Simulation summary

* reaction 3 Al(CH3CH(CH2)CH3)3(g) + 1/2 [Cu(Me-amd)]2(g) → CuAl2(s) + Al(CH3CH(CH2)CH3)2(Me-amd)(g) + 7 CH3C(CH2)CH3(g) + 7/2 H2(g), Me-amd: N,N'-dimethylacetamidinate: CCSD(T) with measured sublimation enthalpies and rev-vdW-DF2's formation energy of the solid reaction enthalpy at 298 K 2.27 eV
* reaction Ir(MeCp)(cod)(g) + 9/2 CH3CH(CH3)OH(g) → Ir(s) + 9/2 CH3C(CH2)OH(g) + 7 C2H4(g), cod: 1,5-cyclooctadiene: CCSD(T) with measured sublimation enthalpies reaction enthalpy at 298 K 7.09 eV
* reaction 1/2 [ScBr3]2(g) + 4 SiCl4(g) + 7/2 H2(g) → ScSi(s) + 3 SiBrCl3(g) + 7 HCl(g): CCSD(T) with measured sublimation enthalpies and rev-vdW-DF2's formation energy of the solid reaction enthalpy at 298 K 6.74 eV
* the reaction 5 TiF4(g) + 32 SiHCl3(g) → Ti5Si3(s) + 9 SiCl4(g) + 20 SiCl3F(g) + 16 H2(g): ωB97M-V with measured sublimation enthalpies and rev-vdW-DF2's formation energy of the solid (remark: this method missed its lab check) reaction enthalpy at 298 K -7.82 eV
* the reaction Cu(hfac)2(g) + 4 Al(CH3)2Cl(g) → CuAl(s) + 2 Al(hfac)Cl2(g) + Al(CH3)3(g) + 5 CH3(g), hfac: hexafluoroacetylacetonate: ωB97M-V with measured sublimation enthalpies and rev-vdW-DF2's formation energy of the solid (remark: this method missed its lab check) reaction enthalpy at 298 K 4.20 eV
* reaction Ni(Me-amd)2(g) → Ni(s) + 2 C2H4(g) + 4 HCN(g) + 3 H2(g), Me-amd: N,N'-dimethylacetamidinate: CCSD(T) with measured sublimation enthalpies reaction enthalpy at 298 K 5.27 eV
* reaction Ni(tmeda)Cl2(g) + 11 AlH(CH3)2(g) → NiAl3(s) + 6 Al(CH3)3(g) + 2 Al(CH3)2Cl(g) + tmeda(g) + 11/2 H2(g), tmeda: tetramethylethylenediamine: CCSD(T) with measured sublimation enthalpies and rev-vdW-DF2's formation energy of the solid reaction enthalpy at 298 K -7.43 eV
* reaction Ni(iPr-dad)2(g) + AlH3(N(CH3)3)(g) → NiAl(s) + 2 iPr-dad(g) + N(CH3)3(g) + 3/2 H2(g), iPr-dad: 1,4-diisopropyl-1,4-diazabutadiene: ωB97M(2) with measured sublimation enthalpies and rev-vdW-DF2's formation energy of the solid (remark: the same calculation in ωB97M-V missed its lab check) reaction enthalpy at 298 K -0.59 eV
* reaction WCl₆(g) + 7/2 SiH₃N(CH₃)₂(g) → WSi₂(s) + 3/2 SiCl₄(g) + 7/2 HN(CH₃)₂(g) + 7/2 H₂(g), per WCl₆ consumed: CCSD(T) with measured sublimation enthalpies and rev-vdW-DF2's formation energy of the solid reaction enthalpy at 298 K -5.18 eV
* reaction TiCpCl3(g) + 2 SiHCl3(g) + 2 H2(g) → TiSi(s) + SiCl4(g) + CpH(g) + 5 HCl(g): ωB97M(2) with measured sublimation enthalpies and rev-vdW-DF2's formation energy of the solid (remark: the same calculation in ωB97M-V missed its lab check) reaction enthalpy at 298 K 4.39 eV
* the reaction Ru(hfac)2(CO)2(g) + CH3CH2OH(g) → Ru(s) + 2 Hhfac(g) + CH3CHO(g) + 2 CO(g), Hhfac: hexafluoroacetylacetone (enol), hfac: hexafluoroacetylacetonate: ωB97M(2) with measured sublimation enthalpies (remark: the same calculation in ωB97M-V missed its lab check) reaction enthalpy at 298 K 2.39 eV
* formation of solid MoSi₂ from gaseous Mo(N(CH₃)₂)4 and 2 SiH₃CH₃ with 4 CH₃NCH₂, 5 H₂ and 2 CH₃ as gaseous by-products: ωB97M(2) with measured sublimation enthalpies and rev-vdW-DF2's formation energy of the solid (remark: the same calculation in ωB97M-V missed its lab check) reaction enthalpy at 298 K 4.83 eV